Compound & Space group & Case & Functional & Remark & Result \\
\hline
trigonal Ti$_{3}$Zn$_{8}$Zr & P3m1, No. 156 & neutral Zn vacancy (site 1 of 4), 36 atoms per supercell & r2SCAN meta-GGA & - & avg. 1NN radial relaxation around the defect (+ outward, − inward) -0.101 Å; greatest distance moved by any host atom 0.104 Å \\
LaTl5S4 & P-1 & neutral S vacancy (next to 2 La and 4 Tl), 30-atom cell & r2SCAN meta-GGA & - & avg. 1NN radial relaxation around the defect (+ outward, − inward) 0.099 Å; greatest distance moved by any host atom 0.565 Å \\
tetragonal Nb$_{14}$WZn & P4/mmm, No. 123 & neutral Nb vacancy (site 2 of 5), 32 atoms per supercell & r2SCAN meta-GGA & - & avg. 1NN radial relaxation around the defect (+ outward, − inward) -0.130 Å; greatest distance moved by any host atom 0.157 Å \\
monoclinic LaNb$_{2}$Ni$_{9}$ & C2/m, No. 12 & neutral Nb vacancy, 36 atoms per supercell & r2SCAN meta-GGA & - & avg. 1NN radial relaxation around the defect (+ outward, − inward) -0.008 Å; greatest distance moved by any host atom 0.276 Å \\
orthorhombic Ga$_{3}$In$_{5}$P$_{6}$Sb$_{2}$ & Fmm2, No. 42 & neutral Sb vacancy, 32 atoms per supercell & DFT (PBEsol) & - & avg. 1NN radial relaxation around the defect (+ outward, − inward) -0.225 Å; greatest distance moved by any host atom 0.563 Å \\
trigonal MgRh$_{2}$Si$_{2}$Zn$_{3}$ & P3m1, No. 156 & neutral Si vacancy (site 1 of 2), 32 atoms per supercell & r2SCAN meta-GGA & doubtful: the result may have an error that comes from the set-up or the analysis & avg. 1NN radial relaxation around the defect (+ outward, − inward) 0.010 Å \\
tetragonal Mo$_{5}$Ta$_{3}$ & I4mm, No. 107 & neutral Mo on the Ta site (next to 10 Mo and 4 Ta), 32 atoms per supercell & r2SCAN meta-GGA & doubtful: the result may have an error that comes from the set-up or the analysis & avg. 1NN radial relaxation around the defect (+ outward, − inward) -0.014 Å \\
cubic K$_{3}$S$_{4}$W & I$\bar{4}$3m, No. 217 & neutral W vacancy, 32 atoms per supercell & r2SCAN meta-GGA & - & avg. 1NN radial relaxation around the defect (+ outward, − inward) 0.760 Å; greatest distance moved by any host atom 0.760 Å \\
cubic AlBa$_{2}$O$_{6}$Ru & Fm$\bar{3}$m, No. 225 & neutral Ba vacancy, 30 atoms per supercell & r2SCAN meta-GGA & not the ground state & avg. 1NN radial relaxation around the defect (+ outward, − inward) 0.011 Å; greatest distance moved by any host atom 0.085 Å \\
monoclinic Hf$_{2}$Se$_{3}$Te & Pm, No. 6 & neutral Se on the Te site, 24 atoms per supercell & r²SCAN+D3(BJ) & - & avg. 1NN radial relaxation around the defect (+ outward, − inward) -0.036 Å; greatest distance moved by any host atom 0.038 Å \\
monoclinic BrCl$_{2}$LiMg & P2$_{1}$/m, No. 11 & neutral Mg vacancy, 30 atoms per supercell & r2SCAN meta-GGA & - & avg. 1NN radial relaxation around the defect (+ outward, − inward) 0.323 Å; greatest distance moved by any host atom 1.263 Å \\
tetragonal Al$_{2}$WZn & I$\bar{4}$m2, No. 119 & neutral Zn on the W site, 36 atoms per supercell & r2SCAN meta-GGA & - & avg. 1NN radial relaxation around the defect (+ outward, − inward) 0.014 Å; greatest distance moved by any host atom 0.057 Å \\
tetragonal Ni$_{9}$SbZn$_{2}$ & P4/mmm, No. 123 & neutral Ni vacancy (site 2 of 4), 48 atoms per supercell & r2SCAN meta-GGA & - & avg. 1NN radial relaxation around the defect (+ outward, − inward) -0.021 Å; greatest distance moved by any host atom 0.085 Å \\
tetragonal perovskite NbO$_{3}$Sr & I4/mcm, No. 140 & neutral Sr vacancy, 40 atoms per supercell & r2SCAN meta-GGA & - & avg. 1NN radial relaxation around the defect (+ outward, − inward) 0.075 Å; greatest distance moved by any host atom 0.154 Å \\
tetragonal AgCa$_{2}$In$_{8}$ & P4/mmm, No. 123 & neutral In vacancy (site 2 of 3), 33 atoms per supercell & r2SCAN meta-GGA & - & avg. 1NN radial relaxation around the defect (+ outward, − inward) -0.062 Å; greatest distance moved by any host atom 0.180 Å \\
tetragonal Ir$_{2}$NbRh & P4/mmm, No. 123 & neutral Ir on the Nb site, 32 atoms per supercell & r2SCAN meta-GGA & - & avg. 1NN radial relaxation around the defect (+ outward, − inward) -0.017 Å; greatest distance moved by any host atom 0.024 Å \\
LiTaRuSi & F-43m & neutral Si vacancy, 32-atom cell & r2SCAN meta-GGA & - & avg. 1NN radial relaxation around the defect (+ outward, − inward) 0.008 Å; greatest distance moved by any host atom 0.052 Å \\
rhombohedral Br$_{6}$CsIn$_{2}$La & R3, No. 146 & neutral In vacancy (site 1 of 2), 30 atoms per supercell & DFT (PBEsol) & - & avg. 1NN radial relaxation around the defect (+ outward, − inward) 0.283 Å; greatest distance moved by any host atom 0.334 Å \\
tetragonal Am & I4/mmm, No. 139 & neutral Am vacancy, 32 atoms per supercell & DFT (PBEsol) & - & avg. 1NN radial relaxation around the defect (+ outward, − inward) -0.089 Å; greatest distance moved by any host atom 0.214 Å \\
monoclinic Al$_{5}$InN$_{8}$Sc$_{2}$ & Pm, No. 6 & neutral N vacancy (site 4 of 8), 32 atoms per supercell & r2SCAN meta-GGA & - & avg. 1NN radial relaxation around the defect (+ outward, − inward) -0.012 Å; greatest distance moved by any host atom 0.137 Å \\
tetragonal AsCo$_{5}$Cr & P4/mmm, No. 123 & neutral Cr vacancy, 28 atoms per supercell & DFT (PBEsol) & doubtful & avg. 1NN radial relaxation around the defect (+ outward, − inward) -0.051 Å; greatest distance moved by any host atom 0.091 Å \\
tetragonal SbTaTi$_{2}$ & P4$_{2}$/mmc, No. 131 & neutral Ta on the Sb site, 32 atoms per supercell & r2SCAN meta-GGA & - & avg. 1NN radial relaxation around the defect (+ outward, − inward) -0.053 Å; greatest distance moved by any host atom 0.072 Å \\
monoclinic InLaSr$_{2}$Te$_{4}$ & P2/m, No. 10 & neutral Sr vacancy (site 2 of 2), 32 atoms per supercell & r2SCAN meta-GGA & - & avg. 1NN radial relaxation around the defect (+ outward, − inward) 0.071 Å; greatest distance moved by any host atom 0.131 Å \\
triclinic Al$_{2}$Au$_{8}$Mg & P$\bar{1}$, No. 2 & neutral Mg on the Al site, 33 atoms per supercell & r2SCAN meta-GGA & - & avg. 1NN radial relaxation around the defect (+ outward, − inward) 0.065 Å; greatest distance moved by any host atom 0.234 Å \\